Calculated properties

orthorhombic CaY$_{2}$BeO$_{5}$ (Pna2$_{1}$) was studied in DD-r2SCANH with spin-orbit coupling, where its calculated band-gap energy equals 6.86 eV.
SnSb2Te4 (R-3m) was studied in HSE06 hybrid DFT, where its calculated band-gap energy equals 0.25 eV.
Within PBE0, triclinic Mn$_{16}$TiSi$_{15}$O$_{48}$ (P1) is found to have a calculated band-gap energy of 4.96 eV.
Within HSE06 hybrid DFT, double perovskite Ca$_{2}$NiWO$_{6}$ is found to have a calculated band-gap energy of 4.23 eV.